Formula & Symmetry & System & Functional & Remark & Result \\
\hline
Ge(110) with a monolayer of H (one on each outermost Ge atom) & - & etch step Br2(g) → Br (on a further Ge and a further Ge) + Br (on a further H), with the surface's Ge-Ge and Ge-H parted, which frees HBr (the first reaction of Br2 near the Ge-Ge back bond of (*Ge)(*GeH)2GeH), cell area 1.36 nm² & r2SCAN+rVV10 & - & change in the cell's outward dipole (at the transition state, from the surface before the step) -0.88 e Å; Hirshfeld charge of the reacting Ge atom (at the transition state) 0.00 e; change in the cell's outward dipole (with the products adsorbed, from the surface before the step) -0.38 e Å \\
4H-silicon carbide & - & nearest-neighbor Mg_Si–B_C pair, 4H polytype, charge -2, spin 1/2, on the quasi-cubic site of C and the quasi-cubic site of Si, about C3v symmetry, nucleus: Si with 4 C at 1.82 to 1.91 Å, 4.95 Å from the atom with the most spin, mean of 3 alike & HSE06 & - & net spin on the atom (in its Voronoi cell) 0.005 electrons; net p spin on the atom (in its PAW sphere) 0.002 electrons; net d spin on the atom (in its PAW sphere) 0.001 electrons \\
In-Ga-Zn oxide (amorphous, 3:2:1 metal atomic ratio) & - & O atom (neighbours Ga at 1.86 Å (which has 5 O), Zn at 2.05 Å (4 O), In at 2.14 Å (5 O), In at 2.30 Å (6 O); 2.92 Å from the defect) at an O vacancy holding two H (charge 0; as two H on metals; the missing O was bonded to 2 In and 2 Ga; nearest metals Ga at 1.6 Å, Ga at 1.9 Å, In at 2.9 Å, In at 3.4 Å and In at 3.5 Å) & r²SCAN & not checked against measurements; a learned potential made the glass; includes a lasting rearrangement of the glass; with the core hole its sign may differ & initial-state O 1s binding-energy shift (relative to its element's mean in the defect-free film) 0.99 eV; initial-state O 1s binding-energy shift (relative to the same atom without the defect) 0.99 eV \\
hydroxylated anatase TiO2(001), with 4.7 terminal OH per nm² & - & Cl atom (bonded to Ti; accepting an H bond from O; one of 2 alike) of intact adsorbed TiCl4, coverage 0.78 per nm² & r2SCAN+rVV10 & the real surface's full reconstruction is left out; a bond of the surface opens & bond length Cl-Ti 2.25 Å; hydrogen-bond length from H to its acceptor (accepted from O) 2.60 Å; height above the adsorbate-free surface's top heavy atom 1.9 Å \\
the aqueous cleavage of the Al-O bond of Al(OH)2(H2O)-OSi(OH)3 (a cluster model of a silicate of Al) by HF with H3O⁺ & - & 3 further explicit waters, etchant at 1 mol/L, its parts already together, a path on which the metal first binds the new group & LC-ωPBE-D3(BJ)/SMD//B3LYP-D4 & this method missed its lab check; the metal has fewer neighbors than in many solids, so may react far more easily than its film; the metal may hold too few waters; ωB97M-V's barriers on metals are below measured ones; forms with a further bridge, which can be much lower, were left out & Gibbs energy barrier at 25 °C (largest rise from the reactants or any minimum reached first) 64.9 kJ/mol; log10 of the Eyring rate per bond in s⁻¹ (25 °C, 1 mol/L of preassociated etchant) 1.4 \\
HfZrO4 & Pc & W on Hf's site, polar orthorhombic phase, Hf and Zr in alternate (001) planes, charge -1, spin 3/2, about C1 symmetry, nucleus: Hf with 7 O at 2.04 to 2.24 Å, 3.42 Å from the atom with the most spin & PBEsol on HSE06 geometries & hardly checked against measurements for such a metal; the isotropic part lacks core polarization & isotropic ¹⁷⁷Hf hyperfine coupling a 5.47 MHz; axial ¹⁷⁷Hf hyperfine coupling b (A∥ = a + 2b) 0.19 MHz \\
In-Ga-O in the amorphous phase (In:Ga at. ratio 1:1) & - & O atom (bonded to 1 In and 3 Ga; 2.54 Å from the defect) at an O vacancy with one H 3.2 Å away (charge -1; as H on metal; the missing O was bonded to 3 In and 1 Ga; the metals nearest to the vacant site are Ga at 1.7 Å, In at 1.8 Å, In at 2.5 Å, Ga at 3.6 Å and Ga at 3.7 Å) & r²SCAN & not checked against measurements; a learned potential made the glass; metals trap two of the electrons, and in HSE06 such forms are almost never as stable as charge +1; without the cell's charged background, about 0.2 eV higher per unit of positive charge; with the core hole its sign may differ & initial-state O 1s binding-energy shift (relative to its element's mean in the defect-free film) 0.36 eV; initial-state O 1s binding-energy shift (relative to the same atom without the defect) 0.14 eV \\
pristine am-Al2O3 surface & - & surface Al atom (bonded to 4 O, and to Cl of the adsorbate; 1.0 Å below the adsorbate-free surface's top heavy atom) beside reacted BCl3 (split into BCl2 (on Al and O) and Cl (on Al)), adsorption density 0.90 nm⁻² & PBEsol ΔSCF on r2SCAN+rVV10 geometries & its lab check passed, but had no case like this; one small patch, and a learned potential made the glass; other products may be lower & core-level Al 2p3/2 binding-energy shift (relative to the substrate's own line) 0.57 eV \\
ionization equilibrium [Co(SO4)(H2O)5]⁺ ⇌ H⁺ + [Co(SO4)(OH)(H2O)4] in aqueous media & - & ligand, in any protonation state: sulfate & DLPNO-CCSD(T)/CBS//B3LYP-D4 plus ωB97M-V/SMD solvation with no outer waters and a literature proton hydration energy & the same calculation in ωB97M-V/SMD missed its lab check; the method's mean absolute error on like measurements is 4.4 log units & pKa at 25 °C -1.1 \\
wurtzite AlN & P63mc & Zn on Al's site next to Zn on Al's site, charge 0, spin 1, about Cs symmetry, nucleus: Al with 4 N at 1.87 to 1.90 Å, 1.87 Å from the atom with the most spin, mean of 2 alike & PBEsol on HSE06 geometries & not a gapped ground state in this method; sensitive to the k-mesh; the isotropic part lacks core polarization & isotropic ²⁷Al hyperfine coupling a -9.87 MHz; axial ²⁷Al hyperfine coupling b (A∥ = a + 2b) 0.62 MHz \\
Sc at the Σ5 (310)[001] symmetric tilt grain boundary in bcc Mo & - & solute coverage 1.27 atoms/nm² & RPBE & the same calculation in r2SCAN missed its lab check & segregation energy from its most stable site in bulk Mo (negative if bound) (most stable site) -0.31 eV \\
BF3 on the unhydroxylated clean wz-ZnO(10-10) surface & - & not dissociated, surface concentration 0.75E14 cm-2 & r2SCAN+rVV10 & - & net Bader charge on the adsorbate -0.06 e; vacuum level shift on adsorption 0.63 eV \\
α-cristobalite SiO2(101) with 4.9 NH2 per nm² & - & etch step (*O)3Si(NH2) + H2O(g) → (*O)2Si(NH2)(OH) + *OH (H2O breaking the Si-O back bond), 1.63 nm² cell & RPBE//r2SCAN+rVV10 & not checked against measurements; the surface is metastable, as it has a lower form & adsorption energy before reaction (negative if bound) -0.11 eV; reaction energy (from the separated reactants to the product) 0.40 eV \\
Sr-doped polar orthorhombic HfO2 (Pca2₁) with Sr on 6.25% of cation sites and charge-compensating vacancies on 3.12% of O sites & - & (111)-oriented film at 0% epitaxial strain, biaxial, one Hf30Sr2O62 special quasirandom structure, uniform switching through the t-phase & HSE06 on r2SCAN+rVV10 geometries & the tetragonal structure is distorted & calculated band gap (at the transition state) 5.28 eV \\
amorphous Ga-Zn oxide (Ga:Zn = 1:2) & - & Ga atom (neighbours O at 1.85, 1.86 and 1.93 Å; H at 1.54 Å; nearest metal Ga at 3.03 Å; 1.54 Å from the defect) at an O vacancy holding one H (charge -1; as H on metal; the missing O was bonded to 1 Ga and 3 Zn; nearest metals Zn at 1.8 Å, Zn at 1.9 Å, Zn at 1.9 Å, Ga at 2.3 Å and Zn at 3.2 Å) & LAK ΔSCF on r2SCAN geometries & not checked against measurements; a learned potential made the glass; metals trap two of the electrons, and in HSE06 such forms are almost never as stable as charge +1; without the cell's charged background, about 0.2 eV higher per unit of positive charge & core-level Ga 2p binding-energy shift (relative to its element's mean in the defect-free film) -0.33 eV \\
amorphous In-Ga-Zn oxide (In:Ga:Zn = 3:1:1) & - & O atom (bonded to 4 In; 2.64 Å from the defect) at an O vacancy holding one H (charge +1; as H on metal; the missing O was bonded to 4 In; nearest metals In at 2.1 Å, In at 2.3 Å, In at 2.3 Å, In at 2.5 Å and In at 3.1 Å) & LAK on r2SCAN geometries & such values missed their lab check; a learned potential made the glass & quadrupole coupling C_Q of ¹⁷O 2.55 MHz \\